formula; space group; system; functional; remark; effective mass of electrons [m₀]
ordered W0.5Mo0.5O3; P4cc; (001)-plane biaxial strain: -2.25%; mBJ; doubtful; 0.41
K2SeBr6; Fm-3m; +1% uniaxial strain along [110]; DFT-PBE; doubtful; 0.40